layered lithium nickel oxide in R-3m, on the lattice of LiMoO2 by GGA-PBEsol => net magnetization 0.25 Bohr magnetons per atom
FePdPtNi in Pmmm, on the lattice of FeCoPtNi by revPBE => net magnetization 1.11 Bohr magnetons per atom